rhombohedral indium gallium zinc oxide in R3m, #160, Gd_{Zn}, orientationally averaged, ordered configuration, +1 charge state, without scattering by free carriers by PBEsol (partly with r2SCAN force constants) + T-matrix and Boltzmann transport (remark: the same calculation in r2SCAN missed its lab check on dopants that give free carriers; the defect's scattering is probably a little low; the real, disordered material conducts heat much less well) → lattice thermal conductivity at 300 K (1e17 defects/cm³) 22.7 W/(m K), lattice thermal conductivity at 300 K (1e18 defects/cm³) 22.5 W/(m K), lattice thermal conductivity at 300 K (1e19 defects/cm³) 21.0 W/(m K), lattice thermal conductivity at 300 K (1e20 defects/cm³) 15.6 W/(m K), lattice thermal conductivity at 300 K (1e21 defects/cm³) 7.99 W/(m K)
4H-SiC in P63mc, Cl on C's site, 4H polytype, hexagonal (h) C site, neutral, 1 unpaired electron, 1e20 defects/cm³ by HSE06 (partly with r2SCAN force constants) + T-matrix and Boltzmann transport (remark: the same calculation in r2SCAN missed its lab check; leaves out scattering by the defect's spin or reorientation; from a small supercell, whose images affect the defect strongly) → lattice thermal conductivity at 300 K (perpendicular to c) 240 W/(m K), lattice thermal conductivity at 300 K (along c) 208 W/(m K)
hexagonal gallium nitride, As_{i}, charge state +3, free-carrier scattering neglected, directionally averaged by r2SCAN + T-matrix and Boltzmann transport (remark: this method missed its lab check on dopants that give free carriers; the defect's scattering is probably a little low) → lattice thermal conductivity at 300 K (1e17 defects/cm³) 239 W/(m K), lattice thermal conductivity at 300 K (1e18 defects/cm³) 228 W/(m K), lattice thermal conductivity at 300 K (1e19 defects/cm³) 169 W/(m K), lattice thermal conductivity at 300 K (1e20 defects/cm³) 67.2 W/(m K)
wurtzite ZnO in P63mc, interstitial Fe, charge +2, 4 unpaired electrons, no free-carrier scattering, 1e20 defects/cm³ by HSE06 (partly with r2SCAN force constants) + T-matrix and Boltzmann transport (remark: the same calculation in r2SCAN missed its lab check on dopants that give free carriers; the defect's scattering is probably a little low; leaves out scattering by the defect's spin or reorientation) → lattice thermal conductivity at 300 K (perpendicular to c) 29.3 W/(m K), lattice thermal conductivity at 300 K (along c) 26.9 W/(m K)